{"formula": "pristine Ti(0001)", "case": "ordered monolayer of the amine C6H7N (R-NH2 → RNH2*, R = phenyl), 3.37 molecules per square nanometre, with 1 in the computational cell", "xc": "optB88-vdW on rev-vdW-DF2 geometries", "remark": "not checked against measurements; r2SCAN+rVV10's magnetism here may be an artefact; noisy by about 0.05 eV", "work function of the uncoated surface [eV]": 4.58}
{"formula": "MoOF4 on Zn/Mo(110) at an Zn precoverage of 14.3 atoms/nm²", "case": "cell cross-section 1.12 nm^2", "xc": "rev-vdW-DF2", "remark": "this method missed its lab check on clean surfaces", "adsorption energy (negative if bound) [eV]": -1.21}
{"formula": "hafnium–oxygen bond rupture by the combined action of HF and H3O⁺ in water for the Hf(OSiH3)2(OH)–OSiH3 cluster representing hafnium silicate", "case": "extra explicit H2O: 3, etchant: 1 mol/L, preassociated, pathway: metal binds incoming ligand first", "xc": "ωB97M-V/SMD//B3LYP-D4", "remark": "this method missed its lab check; the metal has fewer neighbors than in many solids, so may react far more easily than its film; the metal may hold too few waters; ωB97M-V's barriers on metals are below measured ones; forms with a further bridge, which can be much lower, were left out", "Gibbs energy barrier at 25 °C (largest rise from the reactants or any minimum reached first, even off the path) [kJ/mol]": 29.0, "log10 of the Eyring rate per bond in s⁻¹ (25 °C, 1 mol/L of preassociated etchant)": 7.7}
{"formula": "amorphous Ga-Zn oxide (Ga:Zn = 5:1)", "case": "O atom (bonded to 3 Ga; 3.11 Å from the defect) at an O vacancy (charge 0; the missing O was bonded to 3 Ga; nearest metals Ga at 1.5 Å, Ga at 1.6 Å, Ga at 2.2 Å, Ga at 3.1 Å and Zn at 3.5 Å)", "xc": "r2SCAN", "remark": "such values missed their lab check; a learned potential made the glass", "quadrupole coupling C_Q of ¹⁷O [MHz]": 2.43, "field-gradient asymmetry η": 0.45}
{"formula": "silicon (Si)", "case": "Au_Si-Li_i, charge state +1, total spin 3/2, approximate point group C3v", "xc": "r²SCAN on HSE06 geometries", "remark": "the ground state is unsure", "net spin on all the Au atoms [electrons]": 0.42, "net spin on all the Li atoms [electrons]": 0.07, "net spin on all the Si atoms [electrons]": 2.52}
{"formula": "(001) surface of monoclinic HfO2, hydroxylated with 7.6 bridging OH per nm²", "case": "reaction O-H* + (O)2SiCl2* → (O)3SiCl* + HCl (later ligand exchange; following O-H* + SiCl4 → O-SiCl3* + HCl and then O-H* + O-SiCl3* → (O)2SiCl2* + HCl; the grafted Si is bonded to three O of the surface), slab area 1.06 nm² per cell", "xc": "HSE06-D3(BJ)//r²SCAN+rVV10", "remark": "not checked against measurements", "reaction energy (to the separated products) [eV]": 2.01, "reaction energy (to the separated products, at the best site found) [eV]": 1.67}
{"formula": "amorphous In-Zn-O with In:Zn = 5:1", "case": "In atom (bonded to 5 O; to 6 O without the defect; 2.41 Å from the defect) at an O vacancy (charge +2; the missing O was bonded to 4 In; nearest metals In at 2.2 Å, In at 2.2 Å, In at 2.4 Å, In at 2.4 Å and In at 3.0 Å)", "xc": "r2SCAN", "remark": "such values missed their lab check, which had only other elements; a learned potential made the glass", "quadrupole coupling C_Q of ¹¹⁵In [MHz]": 216, "field-gradient asymmetry η": 0.34}
{"formula": "thermal ALD of RuSi on Ru/Si-terminated CsCl-type RuSi(110) from RuCp2, then SiH4, then H2", "case": "doses: 10 Pa for 2 s then 100 Pa for 10 s then 100 Pa for 10 s, with 5 s purges", "xc": "a mean-field microkinetic model on optB88-vdW//rev-vdW-DF2 (worse than guessing on published processes)", "remark": "this model missed its lab check; growth from the precursor alone may be false; the model has no sink for the precursor's carbon, so any that stays limits growth; no growth of RuSi; that may be false, as this functional puts deposition too far uphill", "net Ru growth per cycle (100 °C) [atoms/nm²]": 0.00, "net Si growth per cycle (100 °C) [atoms/nm²]": 0.00}
{"formula": "hydroxylated hexagonal La2O3(0001), with 10.0 OH per nm²", "case": "reaction O-Ti(NMe2)3* + H2O → O-Ti(NMe2)2(OH)* + HNMe2 (co-reactant's ligand exchange; following O-H* + Ti(NMe2)4 → O-Ti(NMe2)3* + HNMe2; the grafted Ti is bonded to one O and one OH of the surface), 1.20 nm² cell", "xc": "RPBE//r²SCAN+rVV10", "remark": "not checked against measurements", "adsorption energy before reaction (negative if bound) [eV]": -0.03, "reaction energy (from the separated reactants to the separated products) [eV]": -0.89, "reaction energy (from the separated reactants to the separated products, at the best site found) [eV]": -1.20, "reaction energy (from the separated reactants to the adsorbed products, before desorption) [eV]": -0.01, "desorption energy of the gaseous product [eV]": -0.88}
{"formula": "OH–H bond-breaking step H2O* → OH* + H* on Al-terminated D023-ZrAl3(110)", "xc": "optB88-vdW//rev-vdW-DF2", "remark": "the same calculation in rev-vdW-DF2 missed its lab check", "activation barrier from the adsorbed reactant [eV]": 0.39, "energy of the transition state relative to the gas-phase reactant [eV]": -0.20}
{"formula": "non-crystalline In–Ga–Zn oxide with [In]:[Ga]:[Zn] = 3:2:1", "case": "O atom (neighbours Ga at 1.90 Å (which has 5 O), Zn at 1.99 Å (5 O), In at 2.10 Å (6 O); 2.47 Å from the defect) at an O vacancy (charge 0; the missing O was bonded to 1 In and 2 Ga; nearest metals Ga at 1.5 Å, Ga at 1.7 Å, In at 2.7 Å, Ga at 3.3 Å and Zn at 3.6 Å), 1 eV broadening, energies calibrated against the measured ZnO peak", "xc": "r²SCAN with a full core hole", "remark": "not checked against measurements; a learned potential made the glass", "peak cross-section of the O K-edge absorption (1st of 2 peaks) [Mb]": 1.20, "peak cross-section of the O K-edge absorption (2nd of 2 peaks) [Mb]": 0.72}
{"formula": "an O vacancy with added 2 H near the interface of HfSiO4 on Si(001)", "case": "0.4 Å into the amorphous HfSiO4 from interface 1, the upper (001) face of Si against HfSiO4", "xc": "r2SCAN", "remark": "one site in one model; the passivant doesn't stay bonded at the defect; not checked against measurements", "passivation reaction energy (negative if exothermic) exchanging atoms with H2 molecules (Fermi level at mid-gap of Si) [eV]": 0.08}